DFT results

Calculations on p-toluidine adsorbed on clean tungsten (110) surface (1.13 nm² cell) with optB88-vdW//r²SCAN+rVV10 (remark: not checked against measurements) yield a molecular adsorption energy (negative if bound) of -3.00 eV.